Simulation summary

Sc2AlRu3 in P-3m1 by PBE → c-axis unscreened plasma energy 4.508 eV, bulk resistivity × MFP, directional mean 10.64 10⁻¹⁶ Ω m², resistivity–mean free path product in the basal plane 10.86 10⁻¹⁶ Ω m², ρλ product along [001] 10.24 10⁻¹⁶ Ω m², ΔE_mix vs. Pm-3m ScRu and Pm-3m AlRu 18.34 meV atom⁻¹, Poisson's ratio (Hill) 0.326